Simulation summary

When single Cd atom on freestanding 1T-PtSe2 monolayer with one Se vacancy in the top Se layer (where it lands from below) is calculated with r2SCAN+rVV10, the Cd Bader charge is 0.38 e, the Cd magnetic moment (Hirshfeld) is 0.00 μB, the net spin magnetization is 0 μB and the shortest Cd-Se distance is 2.90 Å.
We ran r²SCAN on an interstitial Cd atom in organosilicate glass (SiCOH) with 25% CH2 bridges (charge +1, mean over cells' lowest sites) (remark: the glass is a bond-switching model) and found that its Cd Bader charge is 0.83 e and its net spin magnetization is 1 μB.
We ran r²SCAN on cadmium on the aluminum site at the (10-10) inversion domain boundary (IDB*) in hexagonal AlN (P6_3mc, hexagonal) (charge -1) and found that its Bader charge of Cd at the site nearest the fault plane is 0.96 e, its nearest-neighbor distance of Cd on the site nearest the fault plane is 2.126 Å, its Bader charge on Cd in the bulk-like region far from the fault is 0.96 e and its Cd nearest-neighbour distance far from the fault plane is 2.159 Å.
When an extra Cd atom in amorphous fluorosilicate glass (SiOF) with 7% F (charge 0, mean over cells' lowest sites) is calculated with r²SCAN (remark: the glass is a bond-switching model), the Cd Bader charge is 0.13 e and the net spin magnetization is 0 μB.